Computed values

a-InZnO (In:Zn = 2:1), In atom (bonded to 5 O at 2.05 to 2.31 Å), no defects, quench #8 by HSE06 on r²SCAN geometries (remark: such values missed their lab check, which had only other elements; a learned potential made the glass) => nuclear quadrupole interaction constant C_Q(¹¹⁵In) 252 MHz
amorphous 10:1:1 indium-gallium-zinc oxide, In atom (bonded to 6 O at 2.12 to 2.50 Å) (the lower in coupling of 2 such), no defects, quench #6 by HSE06 on r²SCAN geometries (remark: such values missed their lab check, which had only other elements; a learned potential made the glass) => nuclear quadrupole interaction constant C_Q(¹¹⁵In) -259 MHz
amorphous InGaZnO4 (a-InGaZnO4), In atom (neighbours O at 2.10, 2.20, 2.23, 2.24 and 2.41 Å; H at 1.80 Å; nearest metal Zn at 3.09 Å; 1.8 Å from the defect) at an O vacancy with one H 3.4 Å away (charge -1; as H on metal; the missing O was bonded to 3 In and 1 Ga; the metals nearest to the vacant site are Ga at 1.5 Å, Zn at 1.9 Å, Ga at 2.2 Å, Zn at 3.2 Å and Ga at 3.3 Å) by HSE06 on r²SCAN geometries (remark: such values missed their lab check, which had only other elements; a learned potential made the glass; metals trap two of the electrons, and in HSE06 such forms are almost never as stable as charge +1) => nuclear quadrupole interaction constant C_Q(¹¹⁵In) -302 MHz, ηQ 0.73
a-InGaO (In:Ga = 2:1), In atom (bonded to 6 O; 3.15 Å from the defect) at interstitial H (charge +1; as a hydroxyl; nearest metals Ga at 2.6 Å, In at 2.7 Å, In at 2.8 Å, In at 2.8 Å and Ga at 3.1 Å) by HSE06 on r²SCAN geometries (remark: such values missed their lab check, which had only other elements; a learned potential made the glass) => nuclear quadrupole interaction constant C_Q(¹¹⁵In) 230 MHz
a-InGaO (In:Ga = 1:1), In atom (bonded to 5 O at 2.05 to 2.38 Å), no defects, quench #6 by HSE06 on r²SCAN geometries (remark: such values missed their lab check, which had only other elements; a learned potential made the glass) => nuclear quadrupole interaction constant C_Q(¹¹⁵In) -91 MHz
amorphous 3:1:1 indium-gallium-zinc oxide, In atom (bonded to 6 O; to 5 O without the defect; 3.14 Å from the defect) at an O vacancy (charge +2; the missing O was bonded to 4 In; nearest metals In at 2.2 Å, In at 2.6 Å, In at 2.7 Å, In at 3.1 Å and In at 3.6 Å) by HSE06 on r²SCAN geometries (remark: such values missed their lab check, which had only other elements; a learned potential made the glass) => nuclear quadrupole interaction constant C_Q(¹¹⁵In) -307 MHz
amorphous 1:2:1 indium-gallium-zinc oxide, In atom (bonded to 6 O; to 7 O without the defect; 2.34 Å from the defect) at an O vacancy holding one H (charge +1; as H on metal; the missing O was bonded to 1 In and 2 Ga; nearest metals Ga at 1.8 Å, In at 2.3 Å, Zn at 2.8 Å, Zn at 2.8 Å and Zn at 3.1 Å) by LAK on r²SCAN geometries (remark: such values missed their lab check, which had only other elements; a learned potential made the glass; the sign means little, as η is near 1) => nuclear quadrupole interaction constant C_Q(¹¹⁵In) -123 MHz
amorphous In-Ga oxide (In:Ga = 3:1), In atom (bonded to 5 O; 3.91 Å from the defect) at an O vacancy holding two H (charge 0; as two H on metals; the missing O was bonded to 3 In and 1 Ga; nearest metals In at 2.1 Å, Ga at 2.2 Å, In at 2.3 Å, In at 2.4 Å and In at 3.3 Å) by LAK on r²SCAN geometries (remark: such values missed their lab check, which had only other elements; a learned potential made the glass) => nuclear quadrupole interaction constant C_Q(¹¹⁵In) 225 MHz
amorphous In-Ga-Zn oxide (In:Ga:Zn = 4:1:1), In atom (bonded to 6 O; 3.00 Å from the defect) at an O vacancy holding two H (charge 0; as two H on metals; the missing O was bonded to 3 In; nearest metals In at 2.1 Å, In at 2.2 Å, In at 2.2 Å, In at 3.0 Å and In at 3.4 Å) by LAK on r²SCAN geometries (remark: such values missed their lab check, which had only other elements; a learned potential made the glass; the sign means little, as η is near 1) => nuclear quadrupole interaction constant C_Q(¹¹⁵In) 202 MHz
a-InZnO (In:Zn = 5:1), In atom (bonded to 5 O at 2.09 to 2.21 Å), no defects, quench #6 by HSE06 on r²SCAN geometries (remark: such values missed their lab check, which had only other elements; a learned potential made the glass; the sign means little, as η is near 1) => nuclear quadrupole interaction constant C_Q(¹¹⁵In) 164 MHz
amorphous 3:2:1 indium-gallium-zinc oxide, In atom (bonded to 5 O at 2.11 to 2.21 Å), no defects, quench #4 by r2SCAN (remark: such values missed their lab check, which had only other elements; a learned potential made the glass; the sign means little, as η is near 1) => nuclear quadrupole interaction constant C_Q(¹¹⁵In) 122 MHz, ηQ 0.91
amorphous In-Ga-Zn oxide (In:Ga:Zn = 5:1:6), In atom (bonded to 5 O; to 4 O without the defect; 2.59 Å from the defect) at interstitial H (charge +1; as a hydroxyl; nearest metals Zn at 2.4 Å, Zn at 2.4 Å, In at 2.6 Å, Ga at 2.7 Å and In at 2.9 Å) by r2SCAN (remark: such values missed their lab check, which had only other elements; a learned potential made the glass) => nuclear quadrupole interaction constant C_Q(¹¹⁵In) 288 MHz, ηQ 0.70
amorphous In-Ga-Zn oxide (In:Ga:Zn = 3:1:2), In atom (bonded to 4 O and 1 H; to 5 O without the defect; 2.16 Å from the defect) at an O vacancy holding one H (charge -1; as H on metal; the missing O was bonded to 3 In; nearest metals In at 1.9 Å, In at 2.2 Å, In at 2.2 Å, Zn at 3.5 Å and Zn at 3.5 Å) by HSE06 on r²SCAN geometries (remark: such values missed their lab check, which had only other elements; a learned potential made the glass; it may ionize in a larger cell; metals trap two of the electrons, and in HSE06 such forms are almost never as stable as charge +1; includes a lasting rearrangement of the glass; the sign means little, as η is near 1) => nuclear quadrupole interaction constant C_Q(¹¹⁵In) -160 MHz
amorphous In-Ga oxide (In:Ga = 1:2), In atom (bonded to 5 O at 2.07 to 2.39 Å), defect-free, quenched sample 4 by HSE06 on r²SCAN geometries (remark: such values missed their lab check, which had only other elements; a learned potential made the glass; the sign means little, as η is near 1) => nuclear quadrupole interaction constant C_Q(¹¹⁵In) 138 MHz
amorphous In-Ga-Zn oxide (In:Ga:Zn = 2:3:1), In atom (bonded to 4 O; 3.41 Å from the defect) at an O vacancy with one H 2.5 Å away (charge -1; as H on metal; the missing O was bonded to 2 In, 1 Ga and 1 Zn; the metals nearest to the vacant site are In at 1.6 Å, Ga at 1.7 Å, Zn at 2.3 Å, In at 2.6 Å and In at 3.5 Å) by r2SCAN (remark: such values missed their lab check, which had only other elements; a learned potential made the glass; metals trap two of the electrons, and in HSE06 such forms are almost never as stable as charge +1; the sign means little, as η is near 1) => nuclear quadrupole interaction constant C_Q(¹¹⁵In) 201 MHz, ηQ 0.92
amorphous In2O3 (a-In2O3), In atom (bonded to 5 O; 3.50 Å from the defect) at an O vacancy (charge +2; the missing O was bonded to 3 In; nearest metals In at 2.3 Å, In at 2.3 Å, In at 2.6 Å, In at 3.0 Å and In at 3.5 Å) by HSE06 on r²SCAN geometries (remark: such values missed their lab check, which had only other elements; a learned potential made the glass; includes a lasting rearrangement of the glass) => nuclear quadrupole interaction constant C_Q(¹¹⁵In) 257 MHz
a-InZnO (In:Zn = 1:2), In atom (bonded to 6 O; 2.60 Å from the defect) at an O vacancy holding two H (charge +2; as one H on metal and a hydroxyl; the missing O was bonded to 2 In and 2 Zn; nearest metals In at 2.1 Å, Zn at 2.1 Å, Zn at 2.4 Å, In at 2.8 Å and Zn at 3.0 Å) by LAK on r²SCAN geometries (remark: such values missed their lab check, which had only other elements; a learned potential made the glass) => nuclear quadrupole interaction constant C_Q(¹¹⁵In) -199 MHz
amorphous 2:1:3 indium-gallium-zinc oxide, In atom (with a share of the trapped electrons; neighbours O at 2.13, 2.19, 2.23 and 2.29 Å; nearest metal In at 3.00 Å; 3.57 Å from the defect) at interstitial H (charge -1; as a hydroxyl; nearest metals Zn at 2.3 Å, Zn at 2.4 Å, Ga at 2.7 Å, Zn at 2.9 Å and Ga at 3.0 Å) by r2SCAN (remark: such values missed their lab check, which had only other elements; a learned potential made the glass; it may ionize in a larger cell; metals trap two of the electrons, and in HSE06 such forms are almost never as stable as charge +1; the sign means little, as η is near 1) => nuclear quadrupole interaction constant C_Q(¹¹⁵In) -165 MHz, ηQ 0.93